Calculated properties

Formula, Symmetry, Case, Method, Remark, Result
GeBi2Te4, R-3m, "sheet, 2 layers", r2SCAN+rVV10, -, electron affinity 4.19 eV
W₂Mo₃N₅, P6̄m2, "neutral tungsten-on-molybdenum antisite (site 1 of 2), 40-atom simulation cell, with respect to the elemental phases", LAK, doubtful: it includes the strain energy of another functional's geometry, formation energy 0.55 eV